Simulation summary

AsLa2Pt2Sb (C2/m, no. 12) | DFT-r2SCAN | enthalpy of formation -1.40 eV atom⁻¹
ZrAuZn4 (P6/mmm) | DFT-PBEsol | K_0 123 GPa
BrCl3Li2Na2 (P4/mmm, no. 123) | r²SCAN+D3(BJ) | hole effective mass (harmonic mean over directions) 1.207 m_0 | highest zone-center phonon frequency of the computed cell 248.1 1/cm
Hf-Nb-Cr-In compound Hf6NbCr2In3 (Cmmm, no. 65) | DFT-PBEsol | enthalpy of formation -0.09 eV atom⁻¹
KMgCdInSe2S2 (C2) | DFT-PBEsol | cell volume per atom 27.7 Å³ per atom
magnesium yttrium tin nitride MgY2SnN4 (I-42m, no. 121) | DFT-PBEsol (remark: without LO-TO splitting) | highest phonon wavenumber at q = 0 (without LO–TO splitting) 601 1/cm
Na2SbTe4Y (P2/m, no. 10), in the unit cell of Na2LaSbTe4 | DFT (LDA) | calculated band gap E_g 0.80 eV
PbSnSe2 (P4/mmm), -1.6% biaxial strain in the (001) plane | DFT-r2SCAN (remark: without LO-TO splitting) | highest phonon wavenumber at q = 0 (without LO–TO splitting) 90 1/cm
sodium yttrium silver selenide NaY2AgSe4 (P2/m, no. 10) | PET-OMAD-S+D3(BJ) (machine-learned potential) | K_0 57 GPa
Hf2Ge (I4/mcm), -3% biaxial strain in the (001) plane | MN15-L | mean density of states in a window of roughly ±0.2 eV centred on E_F 0.444 states/eV per atom
Cd4MgS2Se3 (R3m, no. 160), -3% strain applied along the [0001] axis | r²SCAN+rVV10 | calculated band gap E_g 1.41 eV
Cd4SSe4Zn (Imm2, no. 44) | MACE-MPA-0 (machine-learned potential) | cell volume per atom 28.0 Å³ per atom
In4GaP4Sb (Imm2) | DFT-HSE06 | calculated band gap E_g 0.75 eV
Cu7Al (Fm-3m) | optB88-vdW | mean density of states in a window of roughly ±0.2 eV centred on E_F 0.256 states/eV per atom
Ba-Sn compound BaSn2 (P6_3/mmc, no. 194) | vdW-DF3-opt2 | mean density of states in a window of roughly ±0.4 eV centred on E_F 0.337 states/eV per atom
scandium aluminum nitride ScAl2N3 (Imm2, no. 44) | vdW-DF (remark: doubtful: it includes the strain energy of another functional's geometry) | enthalpy of formation -1.68 eV atom⁻¹
Nb2Os (P-3m1) | DFT-PBEsol | K_0 258 GPa
CsH2KS2 (Pm, no. 6), -2% isotropic strain within the (100) plane | evGW@r²SCAN | calculated band gap E_g 6.43 eV
Rh-Sn-Pb compound Rh4Sn3Pb5 (P-43m, no. 215), +1.2% strain applied along the [110] axis | DFT-r2SCAN | ρ 10.76 g/cm3 | average nearest-neighbor distance ⟨d_NN⟩ 2.797 Å | minimum first-shell distance around Pb 2.753 Å | d_max from Pb to its first coordination shell 3.285 Å | average strain perpendicular to the loading direction -0.532 %
yttrium lutetium gallium boride Y3LuGaB3 (Cm, no. 8) | DFT-PBEsol | K_0 77 GPa
Ag6Zn (C2/m) | DFT-r2SCAN | ρ 10.05 g/cm3 | average nearest-neighbor distance ⟨d_NN⟩ 2.838 Å | cell parameter a 9.090 Å | b 4.094 Å | length of lattice vector c 6.385 Å | conventional unit-cell parameter β 97.59 deg
AsGe2Mg2P3 (C2, no. 5) | DFT (LDA) | enthalpy of formation -0.26 eV atom⁻¹
Mg2HfO4 (C2/m) | DFT-PBEsol | lowest optical phonon frequency at Γ (imaginary shown as negative) 135.2 1/cm | direction-averaged optical dielectric constant 3.449 | long-wavelength index of refraction (isotropic average) 1.857
Mg2CdZn2O5 (R-3m) | BEEF-vdW | cell volume per atom 10.8 Å³ per atom